DFT results

We ran r2SCAN+rVV10 on K2TcI6 (space group P21/c) and found that its hole effective mass at 6° from the c* axis is 2.5 m_e, its m_h at 6° to [100] is 3.5 m_e and its hole mass along the b-axis is 3.9 m_e.